According to HISS, a film with its surfaces parallel to the (010) planes of Y₂PtGa₂ (thickness: approx. 8 Å, indexing: ordered cell, substitution: Ge for outermost Ga) has a calculated E_gap of 0.00 eV. At the GGA-PBEsol level, PtAg2Cu3 (R3m) shows a lowest ω_opt(Γ) (< 0 if imaginary) of 40.30 cm^-1. According to HSE06, the point defect B_Sb (site 1 of 2) in GeSb₂Te₄ (GST-124) (R3m) (1 in every 8 substituted) has a calculated widest gap in the density of states around EF of 0.260 eV and a calculated occupied-unoccupied gap of 0.260 eV. According to r2SCAN+D3(BJ), the point defect Te_As (3-fold site) in As₄Se₃ (tetraarsenic triselenide) (R-3m) (1 in every 16 substituted) has an a-axis length of 3.782 Å, a lattice parameter c of 39.84 Å, an average distance from the dopant site to its 3 nearest neighbors of 2.725 Å and a volume change per atom of 2.917 %. At the HSE06 level, Ba3TaN3 (Cmcm) shows a formation energy per atom of -0.86 eV per atom. At the r²SCAN level, the neutral point defect Pt_Te in PtSTe (C2/m) (36-atom simulation cell) shows a density of states within about 0.4 eV of the Fermi energy of 0.236 states/eV per atom. At the r²SCAN level, the point defect Sb_As in Pt₅NiAs (Pmmm) (1 in every 4 substituted) (remark: doubtful: the cells may be in different spin or electronic states, so their differences needn't come from the stated change) shows a density of states within about 0.4 eV of the Fermi energy of 0.680 states/eV per atom and a maximum site-projected spin moment of 1.271 μB. At the HSE06 level, a neutral Ti vacancy in TiMo2Si2C5 (R3m) (40-atom cell) shows a density of states within about 0.4 eV of the Fermi energy of 0.274 states/eV per atom. According to GGA-PBEsol, Y4PtGa12 (Im-3m) has a density of states within about 0.4 eV of the Fermi energy of 0.243 states/eV per atom. According to HSE06, the point defect P_Te (site 2 of 2) in Cu₂CdSnSeTe₃ (Cm) (doped with 8.33% phosphorus) has a calculated widest gap in the density of states around EF of 0.567 eV and a calculated occupied-unoccupied gap of 0.000 eV. At the PBEsol+SOC level, ThCr2Si2-type GdIr₂Si₂ (remark: not the ground state) shows a calculated E_gap of 0.00 eV. According to MACE-MPA-0+D3(BJ) (machine-learned potential), the neutral point defect V_S in HfTiS₂Se₂ (C2/m) (36-atom cell, chemical potentials of the pure elements) has a ΔEf of 2.83 eV. At the mTASK level, a freestanding sheet of TaOI₂ (C2/m) (1L) shows a VBM depth below vacuum of 5.19 eV. At the HSE06 level, the point defect Cd_Bi in Y₄Bi₃ (I-43d) (1 in every 12 substituted) shows a substitution energy E_sub of 1.55 eV. At the r2SCAN+SOC level, WMn₂ (P6₃/mmc) shows a density of states within about 0.4 eV of the Fermi energy of 1.177 states/eV per atom. At the r2SCAN+rVV10 level, a neutral O interstitial in Sr3GeO (Imma) (30-atom cell, from the pure elements) shows a ΔEf of -4.09 eV. At the GGA-PBEsol level, the neutral point defect Hᵢ in WPt₂Ni₂ (C2/m) (30-atom cell, chemical potentials of the pure elements) shows a ΔEf of 0.12 eV. According to rev-vdW-DF2, Hf₃TiP₄(11-20) (P3m1) (9.0 Å thick film) has a density of states within about 0.2 eV of the Fermi energy of 0.540 states/eV per atom. At the r²SCAN level, Zn substituting for Si (9-fold site) in Ta5Si3 (Fmmm) (1 in 12) (remark: doubtful) shows a substitution energy E_sub of 1.11 eV. According to r²SCAN, Mn₂IrRh₂PtAl₂ (P-4m2) has a net magnetization of 1.14 Bohr magnetons per atom. According to GGA-PBEsol, Ti6Co5Cu (Immm) has a vL (polycrystal) of 5.956 km/s, a S-wave velocity of the polycrystalline material of 2.732 km/s and an elastic-constant Debye temperature TD of 390.9 K. According to GGA-PBEsol, Lu₄Te₂SeS (P2/m) has a S-wave velocity of the polycrystalline material of 1.909 km/s and an elastic-constant Debye temperature TD of 223.3 K. At the GGA-PBEsol level, the (010) surface of InGaP2 (Cm) (4.0 Å film) shows an electron affinity (EA) of 3.73 eV. At the GGA-PBEsol level, Ti₂TaGe(110) (P4/mmm) (7.0 Å thick film) shows a workfunction of 4.51 eV. At the r²SCAN level, the point defect W_Mg in magnesium metasilicate ilmenite (1 in every 14 substituted) shows a net spin magnetisation per cell of 2 μB. At the GGA-PBEsol level, Sn₆AsTe₃S₂(010) (C2/m) (12.7 Å thick film) shows an E_surf of 0.29 J/m². According to GGA-PBEsol, Hf₈Ti₄Os₃Ru (I4/mmm) (remark: doubtful: the cell and its end members may not have kept one structure) has a formation energy referenced to the P4/mmm phases of Hf₂TiRu and Hf₂TiOs of -0.697 meV atom⁻¹. According to HSE06, the point defect P_C in Zr₄CN₃ (P-1) (1 in every 4 substituted) (remark: doubtful: it includes the strain energy of another functional's geometry) has a substitution energy E_sub of 1.35 eV. According to LDA, the neutral point defect Bᵢ in CaYIr₄ (F-43m) (24-atom cell, chemical potentials of the pure elements) (remark: doubtful: it includes the strain energy of another functional's geometry) has a ΔEf of 0.84 eV. At the mBEEF level, BaCa₂Au₂ (Cmc2₁) shows a calculated E_gap of 0.00 eV. At the PBE0@PBE level, a sheet of Sb4Se3Te3 (remark: doubtful) shows an electron affinity (EA) of 4.21 eV. According to rMS-RPBEl, La₄Ag₃Au (Pm) has a calculated E_gap of 0.00 eV.